At the DFT-r2SCAN level, Ta substituting for Zr (13-fold site) in Zr4MoIn3 in P4/mmm (1 in 16) shows a lattice parameter a of 3.360 Å, a unit-cell parameter c of 15.06 Å, an average bond length at the dopant site (13 nearest neighbors) of 3.042 Å and a per-atom volume change ΔV/V0 of -0.741 %.

At the DFT-r2SCAN level, antimony incorporated on the arsenic sublattice (next to 4 Ga) in monoclinic ordered Ga0.8Al0.2P0.6As0.4 in Cm (sublattice concentration 1/6) shows a lattice parameter a of 13.07 Å, a lattice parameter b of 3.940 Å, a unit-cell parameter c of 9.645 Å, an average bond length at the dopant site (4 nearest neighbors) of 2.580 Å and a per-atom volume change ΔV/V0 of 1.636 %.

At the DFT-r2SCAN level, orthorhombic intermetallic Ca2CdBi2 in Cmc2_1 shows a lattice parameter a of 4.726 Å, a lattice parameter b of 17.78 Å and a unit-cell parameter c of 7.502 Å.

At the DFT-HSE06 level, oxygen incorporated on the fluorine sublattice in rhombohedral nickel rhodium fluoride (NiRhF6) in R-3 (doped with 16.7% oxygen) shows a lattice parameter a of 5.037 Å, a unit-cell parameter c of 13.43 Å, an average bond length at the dopant site (2 nearest neighbors) of 1.861 Å and a per-atom volume change ΔV/V0 of -1.833 %.

According to DFT-r2SCAN, V substituting for Ge in Hf3Ge2 in P4/mbm (1 in 12) has a lattice parameter a of 7.147 Å, a unit-cell parameter c of 3.683 Å, an average bond length at the dopant site (9 nearest neighbors) of 2.763 Å and a per-atom volume change ΔV/V0 of 0.303 %.

According to DFT-r2SCAN, monoclinic Lu2CaPo4 in P2/m has a lattice parameter a of 7.600 Å, a lattice parameter b of 4.439 Å and a unit-cell parameter c of 7.860 Å.

At the DFT-r2SCAN level, magnesium incorporated on the titanium sublattice (next to 4 Co, 1 Ir and 9 Ti) in tetragonal intermetallic Ti4IrCo in P4/mmm (sublattice concentration 1/16) shows a lattice parameter a of 3.036 Å, a unit-cell parameter c of 9.752 Å, an average bond length at the dopant site (14 nearest neighbors) of 2.898 Å and a per-atom volume change ΔV/V0 of 0.893 %.

At the DFT-r2SCAN level, hexagonal intermetallic LaRhGa in P6_3/mmc shows a lattice parameter a of 4.362 Å and a unit-cell parameter c of 8.105 Å.

At the DFT-r2SCAN level, Sn substituting for In (site 1 of 5) in In5GaP4Sb2 in Pm (1 in 10) shows a lattice parameter a of 7.478 Å, a lattice parameter b of 4.303 Å, a unit-cell parameter c of 10.46 Å, an average bond length at the dopant site (4 nearest neighbors) of 2.611 Å and a per-atom volume change ΔV/V0 of 1.201 %.

According to DFT-HSE06, a nanosheet of NbS2Br2 has a lattice parameter a of 6.663 Å, a lattice parameter b of 11.34 Å and a thickness t measured between outermost atomic centres of 4.036 Å.

At the DFT-r2SCAN level, tetragonal ordered RhIn0.2Al0.8 in P4/mmm shows a lattice parameter a of 2.969 Å, a unit-cell parameter c of 15.73 Å, a volumetric mass density of 8.824 g cm⁻³, an average nearest-neighbor distance ⟨dNN⟩ of 2.583 Å and a minimum interatomic distance of 2.540 Å.

At the DFT-HSE06 level, AgZnAlTe3 in P1 shows a lattice parameter a of 4.358 Å, a lattice parameter b of 6.326 Å, a unit-cell parameter c of 7.626 Å, a volumetric mass density of 5.332 g cm⁻³, an average nearest-neighbor distance ⟨dNN⟩ of 2.644 Å and a mean bond length at the Al site for 4-fold coordination of 2.643 Å.